crystal	space group	system	method	result
Cr2(SO4)3	R-3	T/K = 600	r2SCAN+U	% of heat-carrying phonon scattering from 4ph processes 18; coherence contribution to lattice thermal conductivity in percent 40
Mn(SO4)2	C2/m	T/K = 300	r2SCAN+U+rVV10	% of heat-carrying phonon scattering from 4ph processes 16; coherence contribution to lattice thermal conductivity in percent 2
Sr2Co(BO3)2	C2/m	T/K = 600	r2SCAN+U	% of heat-carrying phonon scattering from 4ph processes 15
Lu(OH)2Cl	P21/m	T/K = 300	r2SCAN+rVV10	% of heat-carrying phonon scattering from 4ph processes 8; coherence contribution to lattice thermal conductivity in percent 4
BaC4O4	I4/mcm	T/K = 600	DFT (r2SCAN)	% of heat-carrying phonon scattering from 4ph processes 20; coherence contribution to lattice thermal conductivity in percent 13
LT-Mg2NiH4	-	T/K = 300	DFT (r2SCAN)	% of heat-carrying phonon scattering from 4ph processes 24
Tm(OH)2Cl	Pnma	T/K = 300	r2SCAN+rVV10	% of heat-carrying phonon scattering from 4ph processes 7; coherence contribution to lattice thermal conductivity in percent 4
K3PuO4(OH)2·2H2O	P21/c	T/K = 300	DFT (r2SCAN)	% of heat-carrying phonon scattering from 4ph processes 10; coherence contribution to lattice thermal conductivity in percent 33
NZP-type RbZr2(PO4)3	-	T/K = 300	DFT (r2SCAN)	% of heat-carrying phonon scattering from 4ph processes 10; coherence contribution to lattice thermal conductivity in percent 36
Na2Pt(OH)6	P-3	T/K = 300	r2SCAN+rVV10	% of heat-carrying phonon scattering from 4ph processes 11; coherence contribution to lattice thermal conductivity in percent 8
Ba2CaPd3O6	Fmmm	T/K = 300	DFT (r2SCAN)	% of heat-carrying phonon scattering from 4ph processes 13; coherence contribution to lattice thermal conductivity in percent 21
AgRu(SO4)2	C2/m	T/K = 300	DFT (r2SCAN)	% of heat-carrying phonon scattering from 4ph processes 13; coherence contribution to lattice thermal conductivity in percent 18
teepleite (Na2[B(OH)4]Cl)	-	T/K = 300	DFT (r2SCAN)	% of heat-carrying phonon scattering from 4ph processes 16; coherence contribution to lattice thermal conductivity in percent 14
Gd(SO4)(OH)	P21/c	T/K = 300	DFT (r2SCAN)	% of heat-carrying phonon scattering from 4ph processes 8; coherence contribution to lattice thermal conductivity in percent 14
Sm3Au3Bi4	I-43d	at 300 K	r2SCAN+rVV10	% of heat-carrying phonon scattering from 4ph processes 5
NaHSeO4	P21/c	T/K = 300	DFT (r2SCAN)	% of heat-carrying phonon scattering from 4ph processes 12; coherence contribution to lattice thermal conductivity in percent 25
Rb2B12H12	Fm-3	at 300 K	DFT (r2SCAN)	% of heat-carrying phonon scattering from 4ph processes 17; coherence contribution to lattice thermal conductivity in percent 8
BiAl(BO3)2	C2	at 300 K	DFT (r2SCAN)	% of heat-carrying phonon scattering from 4ph processes 5; coherence contribution to lattice thermal conductivity in percent 5
Cu2V2O7	Fdd2	at 300 K	DFT (r2SCAN)	% of heat-carrying phonon scattering from 4ph processes 19; coherence contribution to lattice thermal conductivity in percent 32
LiInSiO4	Pnma	T/K = 300	DFT (r2SCAN)	% of heat-carrying phonon scattering from 4ph processes 9